orthorhombic (oIII, Pca2_1) HfO2 with 3.12% of its oxygen sites left vacant without charge compensation, (111) film at 0% biaxial strain, Hf32O62 cell, single domain, axis 1 the long one and 3 along the polarization as counted from fluorite
functional: r2SCAN meta-GGA
remark: not checked against measurements
elastic constant C44: 96 GPa
elastic constant C55: 93 GPa
elastic constant C66: 136 GPa

polar orthorhombic (Pca21) Hf0.5Zr0.5O2 with Co on 9.38% of the cation sites and compensating vacancies on 4.69% of the O sites, stress-free, one quasi-random Zr15Hf14Co3O61 cell, single domain, axis 1 the long one and 3 along the polarization as counted from fluorite
functional: r2SCAN+rVV10
remark: not checked against measurements
elastic constant C44: 63 GPa
elastic constant C55: 61 GPa
elastic constant C66: 90 GPa

polar orthorhombic (Pca21) ZrO2 with N on 3.12% of the anion sites and H on 3.12% of the anion sites, stress-free, Zr32O60N2H2 cell, single domain, axis 1 the long one and 3 along the polarization as counted from fluorite
functional: DFT (PBEsol)
remark: not checked against measurements
elastic constant C44: 77 GPa
elastic constant C55: 82 GPa
elastic constant C66: 114 GPa

polar Pca2₁ phase of HfO2 with 12.5 cat.% Sc and compensating vacancies on 3.12% of O sites, (111) film at -2% biaxial strain, one quasi-random Hf28Sc4O62 cell, single domain, axis 1 the long one and 3 along the polarization as counted from fluorite
functional: DFT (PBEsol)
remark: not checked against measurements
elastic constant C44: 77 GPa
elastic constant C55: 63 GPa
elastic constant C66: 105 GPa

polar Pca2₁ phase of HfO2 with 3.12 cat.% Ba and compensating vacancies on 1.56% of O sites, (001) film at +2% biaxial strain, one quasi-random Hf31BaO63 cell, single domain, axis 1 the long one and 3 along the polarization as counted from fluorite
functional: r2SCAN+rVV10
remark: not checked against measurements
elastic constant C44: 87 GPa
elastic constant C55: 69 GPa
elastic constant C66: 104 GPa

Al-doped, O-deficient Pca2_1 ZrO2 with Al on 6.25% of cation sites and O vacancies on 1.56% (charge-compensating) plus 3.12% (uncompensated) of the O sites, stress-free, one quasi-random Zr30Al2O61 cell, single domain, axis 1 the long one and 3 along the polarization as counted from fluorite
functional: HSE06 hybrid DFT
remark: not checked against measurements
elastic constant C44: 75 GPa
elastic constant C55: 59 GPa
elastic constant C66: 96 GPa

ZrO2 (polar orthorhombic, Pca2_1) co-doped with Y on 6.25% and Ge on 3.12% of cation sites, with charge-compensating vacancies on 1.56% of the O sublattice, stress-free, one quasi-random Zr29Y2GeO63 cell, single domain, axis 1 the long one and 3 along the polarization as counted from fluorite
functional: DFT (PBEsol)
remark: not checked against measurements
elastic constant C44: 64 GPa
elastic constant C55: 60 GPa
elastic constant C66: 99 GPa

Pca2_1 ZrO2 with 12.5 cat.% La filling consecutive cation layers one by one along the a axis and compensating V_O on 3.12% of O sites, stress-free, Zr28La4O62 cell, single domain, axis 1 the long one and 3 along the polarization as counted from fluorite
functional: r2SCAN+rVV10
remark: not checked against measurements; a more distorted form of the stress-free polar phase is lower
elastic constant C44: 61 GPa
elastic constant C55: 60 GPa
elastic constant C66: 71 GPa

polar Pca2₁ phase of Hf0.5Zr0.5O2 with 12.5 cat.% In and compensating vacancies on 3.12% of O sites, stress-free, one quasi-random Hf14Zr14In4O62 cell, single domain, axis 1 the long one and 3 along the polarization as counted from fluorite
functional: DFT (PBEsol)
remark: not checked against measurements
elastic constant C44: 66 GPa
elastic constant C55: 52 GPa
elastic constant C66: 88 GPa

Y,Nb-codoped polar orthorhombic ZrO2 (Pca2₁) with 3.12% Y and 3.12% Nb on the cation sites, stress-free, one quasi-random Zr30YNbO64 cell, single domain, axis 1 the long one and 3 along the polarization as counted from fluorite
functional: DFT-LDA
remark: not checked against measurements
elastic constant C44: 86 GPa
elastic constant C55: 92 GPa
elastic constant C66: 129 GPa

Pca2₁ HfO2, (111) film at -3% biaxial strain, single domain, axis 1 the long one and 3 along the polarization as counted from fluorite
functional: r2SCAN meta-GGA
remark: not checked against measurements
elastic constant C44: 101 GPa
elastic constant C55: 107 GPa
elastic constant C66: 151 GPa

polar orthorhombic (Pca21) ZrO2 with Ge on 12.5% of the cation sites, with the dopants filling adjacent cation planes in turn, normal to the polar phase's a axis, stress-free, Zr28Ge4O64 cell, single domain, axis 1 the long one and 3 along the polarization as counted from fluorite
functional: DFT (PBEsol)
remark: not checked against measurements
elastic constant C44: 81 GPa
elastic constant C55: 67 GPa
elastic constant C66: 104 GPa